First-principles data

The (110) face of Co2Rb2RhS4 (Fmmm) (7.4 Å thick film) was studied in GGA-PBEsol, where its electron work function equals 3.8 eV.
Within HISS, the (001) surface of V10Mn (C2/m) (14.6 Å film) is found to have an electron work function of 3.9 eV.
Within SG4, the (010) face of FeSi2Zr2 (C2/m) (3.9 Å thick film) is found to have an electron work function of 4.1 eV.
Within GGA-PBEsol, the (110) face of rock salt scandium monoselenide (21.0 Å thick film) is found to have an electron work function of 3.2 eV.